Formula & Space group & Case & Theory & Remark & Result \\
\hline
pristine GaN(10$\bar{1}$0) & - & surface N atom (bonded to H and 3 Ga; level with the adsorbate-free surface's top heavy atom) beside reacted HBr (split into Br (on Ga) and H (on N)), surface coverage 1.01 nm⁻² & HSE06 ΔSCF on r²SCAN+rVV10 geometries & its lab check passed, but had no case like this; other products may be lower & binding energy E$_{b}$ of the nitrogen 1s level with respect to the vacuum level of the surface without adsorbates (calibrated to one measured line) 402.66 eV; N 1s CLS relative to the substrate component 0.87 eV \\
m-hafnia & - & N-Si pair (N$_\text{i}$–Si$_\text{Hf}$), charge 0, spin 1/2, about C1 symmetry, nucleus: O with 1 N at 1.33 Å and 2 Hf at 2.14 to 2.15 Å, 1.33 Å from the atom with the most spin & r²SCAN on HSE06 geometries & this charge is never the stable one; the sign means little, as η is near 1 & ¹⁷O quadrupole coupling constant -10.9 MHz \\
*RuOF → *RuF + *O over Ru(0001) & - & - & rev-vdW-DF2 & this method puts whole depositions too far uphill & Δ$_{r}$E for separately adsorbed species -0.80 eV \\
cristobalite-like GeSe2 & I-42d & C on Se's site & r²SCAN+rVV10 & - & unpaired-electron count n$_{unp}$ at a net charge of 0 0.0; unpaired-electron count n$_{unp}$ at a net charge of -1 1; unpaired-electron count n$_{unp}$ at a net charge of -2 0.0; C local moment for q = -1 (PAW sphere) 0.30 μB \\
gas-phase reaction AlH2(iPr) → AlH + C3H8 & - & - & r²SCAN-D4//PBE0-D3(BJ) & not checked against measurements & enthalpy of activation at 298 K (one step) 200.9 kJ/mol \\
the (31-41) twin boundary in hcp Ti & - & - & GGA-PBEsol & not checked against measurements; the work of separation may be too high; may not be converged; may depend on the cell's size; the boundary is a wide layer & ideal work of separation 3.92 J/m^2 \\
HfO$_{2}$(s) & P21/c & etch reaction HfO2(s) + 4 CF3COOH(g) → Hf(CF3COO)4(g) + 2 H2O(g) & r²SCAN+rVV10 & - & overall reaction energy, normalized per atom removed 0.64 eV \\
free-standing ZrO$_{2}$ slab (parent phase: tetragonal P42/nmc, orientation: (112), cation layers: 8) & - & indexed in a 3.6 × 3.6 × 5.2 Å basis, double-sided NH$_{3}$ adsorption, 3 per side per 37 Å² cell & r²SCAN+rVV10 & not checked against measurements; it may have no barrier to the lower form; some molecules are loosely bound and turn easily; sensitive to the arrangement of H; only metastable; the k-mesh can miss a band edge & electron affinity from the bulk CBM, averaged over both surfaces 0.93 eV \\
gaseous Hf(NHSiH2NHSiH2(cyclo[CHCHCHCHCH]))Cl3 & - & - & ωB97X-D3(BJ) & - & permanent dipole moment 5.83 D \\
amorphous InGaZnO$_{4}$ quenched at 3 K/ps & - & O atom (bonded to 1 Ga and 2 Zn; 3.65 Å from the defect) at an O vacancy (charge 0; the missing O was bonded to 1 In and 2 Ga; nearest metals Ga at 1.5 Å, Ga at 1.7 Å, In at 2.4 Å, In at 3.2 Å and Ga at 3.6 Å) & HSE06 on r²SCAN geometries & such values missed their lab check; a learned potential made the glass & ¹⁷O C_Q 4.89 MHz \\
Ga$_{2}$O$_{3}$ (amorphous) & - & O atom (bonded to 3 Ga; 3.22 Å from the defect) at interstitial H (charge +1; as a hydroxyl; nearest metals Ga at 2.3 Å, Ga at 2.4 Å, Ga at 2.5 Å, Ga at 2.7 Å and Ga at 3.1 Å) & HSE06 on r²SCAN geometries & such values missed their lab check; a learned potential made the glass & ¹⁷O C_Q 7.29 MHz \\
gas-phase ligand-exchange reaction BCl$_{3}$ + AlI$_{3}$ → BCl$_{2}$I + AlClI$_{2}$ & - & - & r²SCAN-D4//ωB97X-D3(BJ) & not checked against measurements & ΔH$_{rxn}$ at 298 K 16.7 kJ/mol \\
Si$_{2}$Cl$_{6}$/RuAl(110) adsorption system with a bare substrate & - & associative (non-dissociative) adsorption at 1.00 nm⁻² & r²SCAN+rVV10 & at best metastable, as a reacted form is lower in r2SCAN+rVV10 & adsorbate charge state from Bader charge analysis (net charge, electron gain negative) -0.18 e; ΔΦ$_{ads}$ -0.88 eV \\
isolated neutral Fe–Pb diatomic system & - & lowest state found, E(AB) − E(A) − E(B) & scalar-relativistic PBE0 & not checked against measurements & E$_{int}$ at R = 0.8 Å 474.7 eV; E$_{int}$ at R = 0.9 Å 295.1 eV \\
aqueous conversion of [Zn(C2H7NO)(OH)(H2O)]⁺ (tetrahedral, singlet, ligand bound by 1 alcohol OH and 1 amine N, protonated at coordinated alcohol O) to [Zn(C2H7NO)(OH)(H2O)4]⁺ (octahedral, singlet, ligand bound by 1 amine N, protonated at alcohol O) & - & balanced by liquid water; ligand, in any protonation state: ethanolamine & ωB97M-V/SMD//B3LYP-D4 with 12 explicit outer waters and a learned potential's vibrations & not checked against measurements; unsure by about 10 kJ/mol & ΔG⦵ at 25 °C 0.0 kJ/mol \\
single Na atom on freestanding pristine hexagonal bilayer SiO$_{2}$ & - & at the highest point of the minimum-energy path through the sheet & r²SCAN+rVV10 & - & perpendicular distance from the mid-plane of the sheet 0.00 Å; electrons lost by Na according to Bader charge analysis 0.63 e; site-projected moment of Na (Hirshfeld scheme) 0.25 μB; total magnetic moment 1 μB; shortest Na-O distance 2.71 Å; shortest Na-Si distance 3.21 Å \\
wurtzite zinc(II) oxide & - & vacancy-Mg pair (VZn–MgZn), charge -1, spin 1/2, about Cs symmetry, nucleus: Zn with 4 O at 1.93 to 2.00 Å, 2.0 Å from the atom with the most spin, mean of 2 alike & HSE & the isotropic part lacks core polarization & smallest-magnitude principal value of the ⁶⁷Zn hyperfine tensor -16.0 MHz; intermediate-magnitude principal value of the ⁶⁷Zn hyperfine tensor -17.0 MHz; zinc-67 hyperfine interaction along the principal axis of strongest coupling -21.5 MHz \\
H-covered 4H-SiC(000-1) & - & reaction SiH2Cl2(g) + H* → SiH2Cl* + HCl(g) (exchange with a surface group; the two bonds swap partners) at a surface C atom, 0.98 nm² cell & HSE06-D3(BJ)//r²SCAN+rVV10 & not checked against measurements & barrier height ΔE‡ referenced to the adsorbed reactant state 2.42 eV; E(TS) − E(separated reactants) 2.00 eV; reverse barrier height measured from the adsorbed product state 2.04 eV; overall barrier for reaction and desorption, taken as the largest uphill energy difference from any earlier to any later state 2.42 eV \\
aqueous [RuOF$_{4}$(OH)]⁻ ion & - & singlet octahedral complex & B3LYP-D4/C-PCM with no outer waters & - & d$_{min}$(Ru–F) 1.920 Å; longest Ru–F bond length 1.985 Å; bond distance between ruthenium and the oxo oxygen 1.630 Å; r(Ru-OH) 1.868 Å \\
p(2×1)-O/Mo(110) (0.5 ML, threefold hollow) & - & C atom (bonded to 2 H, C and S) of intact adsorbed BuSH, surface coverage 0.89 nm⁻² & r²SCAN ΔSCF on r²SCAN+rVV10 geometries & its lab check passed, but had no case like this; at best metastable, as a reacted form is lower & E$_{B}$(C 1s) (E$_{F}$ = 0, calibrated to one experimental line) 285.28 eV \\
TiTaN2 & I41/amd & Co migration by the vacancy mechanism, an ordered alloy, on N's site, paired with a vacancy of N & HSE06 on r²SCAN geometries & not checked against measurements; a hybrid on so coarse a k-mesh is unreliable in a metal; activation energies built on it missed their lab check & 3D migration barrier 2.24 eV \\
the reaction N2H4* → NH2NH* + H* on Ir(111) precovered with 13.6 F per nm² & - & 1.03 nm² cell & optB88-vdW//rev-vdW-DF2 & the same calculation in rev-vdW-DF2 missed its lab check on clean surfaces' barriers & E$_{TS}$ − E$_{IS}$, with the adsorbed reactant as initial state 2.40 eV; activation energy of the reverse reaction from the separately adsorbed products 1.18 eV; coverage-induced shift of the transition-state energy from its clean-surface value, both relative to the gas phase -1.19 eV \\
Pca2₁ ZrO$_{2}$ with 12.5% Te on the cation sites & - & fully relaxed, one Zr$_{28}$Te$_{4}$O$_{64}$ SQS, uniform shift-across (SA) switching path through Pbcm, O passing through the cation planes & DFT-LDA & the same calculation in r2SCAN+rVV10 missed its lab check; real films switch at far lower fields & forward-switching intrinsic E$_{c}$, from the steepest gradient of the energy–polarization path 17.1 MV/cm; intrinsic coercive field for backward switching, from the steepest slope of the energy path 17.1 MV/cm \\
reaction [Zn(H$_{2}$O)$_{6}$]²⁺ + C$_{2}$H$_{3}$N$_{3}$ ⇌ [Zn(C$_{2}$H$_{3}$N$_{3}$)(H$_{2}$O)$_{5}$]²⁺ + H$_{2}$O in aqueous solution & - & ligand, in any protonation state: 1,2,4-triazole & ωB97M-V/SMD//B3LYP-D4 with no outer waters & this method missed its lab check; the method's mean absolute error on like measurements is 8.1 log units & log K for binding at 25 °C 1.4; Δ$_{r}$G⦵(25 °C) -8.1 kJ/mol \\
CHF3 adsorbed on bare Rh(111) & - & coverage 1.01 per nm², intact & r²SCAN+rVV10 & this method missed its lab check & adsorption energy (negative if bound) -0.30 eV \\
amorphous Al$_{2}$O$_{3}$ with 7.2 OH/nm² & - & reaction O-H* + Mo(PhEt)2 → O-Mo(PhEt)(PhEt·H)* (Mo(PhEt)2 = bis(ethylbenzene)molybdenum) at a full inhibitor layer of acetic acid (bound by AcOH + OH* → C2H3O2* + H2O; 5.4 per nm²), less one molecule per cell,, simulation cell cross-section 1.11 nm² & r²SCAN+rVV10 & not checked against measurements; a surface atom is drawn up, over an unknown barrier; an unconfirmed saddle; one patch of a glass that a learned potential made; the reference layer relaxed to a lower form; the slab has a lower form & transition-state energy referenced to the reactants at infinite separation 1.98 eV; transition-state energy relative to the adsorbed state 2.64 eV; inhibitor-induced shift in transition-state energy (inhibited minus uninhibited surface, each at its best site) 1.71 eV \\
amorphous In-Zn oxide (In:Zn = 1:2) & - & O atom (neighbours Zn at 2.00 Å (which has 4 O), In at 2.05 Å (5 O), In at 2.10 Å (5 O); 2.54 Å from the defect) at an O vacancy holding one H (charge +1; as H on metal; the missing O was bonded to 2 In and 2 Zn; nearest metals Zn at 2.0 Å, Zn at 2.1 Å, In at 2.1 Å, In at 2.4 Å and Zn at 3.4 Å) & LAK on r²SCAN geometries & such values missed their lab check; a learned potential made the glass & ¹⁷O C_Q 5.23 MHz; electric field gradient asymmetry parameter 0.57 \\
amorphous SiO$_{2}$ with 4.1 OH groups/nm² & - & C atom (in a molecule with no bond to the surface; bonded to 3 H and C; one of 6 alike) of intact adsorbed SiH2(NHtBu)2, surface coverage 0.69 nm⁻² & PBEsol ΔSCF on r²SCAN+rVV10 geometries & its lab check passed, but had no case like this; one small patch, and a learned potential made the glass; the surface is metastable, as it has a lower form & binding energy E$_{b}$ of the carbon 1s level with respect to the vacuum level of the surface without adsorbates (calibrated to one measured line) 289.88 eV \\
isolated neutral As–Pb diatomic system & - & most stable electronic state found & scalar-relativistic r²SCAN & - & energy difference ΔE between the second-lowest and lowest electronic configurations found at a separation of 2.2 Å 0.22 eV \\
SiF$_{3}$CH$_{3}$* → CH$_{3}$* + SiF$_{3}$* on Si-terminated NiSi$_{2}$(111) & - & - & harmonic transition-state theory on RPBE//rev-vdW-DF2 & - & base-10 logarithm of the per-site reverse rate constant in s⁻¹ at 300 °C and unit coverages -8.5; log10 of the reaction probability per gas-surface collision at 300 °C -23.3 \\
elementary step CH$_{2}$C(CH$_{2}$)N* → CH$_{2}$CN* + CH$_{2}$* on Ni-terminated δ-phase Ni$_{2}$Si(100) (b < a < c setting) & - & - & harmonic transition-state theory on rev-vdW-DF2 & this method missed its lab check on barriers & log₁₀ of the forward rate constant k$_{f}$ (s⁻¹) at 200 °C -0.7; log₁₀ of the forward rate constant k$_{f}$ (s⁻¹) at 300 °C 1.8; log₁₀ of the forward rate constant k$_{f}$ (s⁻¹) at 400 °C 3.5; base-10 logarithm of the per-site reverse rate constant in s⁻¹ at 300 °C and unit coverages 4.3 \\
amorphous Si$_{3}$N$_{4}$ surface with 4.3 NH$_{2}$ nm⁻² and 4.3 NH nm⁻² & - & TaCl5 adsorbed, simulation cell cross-section 1.16 nm² & HSE06-D3(BJ)//r²SCAN+rVV10 & not checked against measurements; includes a surface proton's move; one patch of a glass that a learned potential made; the slab has a lower form & molecular adsorption energy, E(surface + molecule) − E(surface) − E(molecule) -2.29 eV \\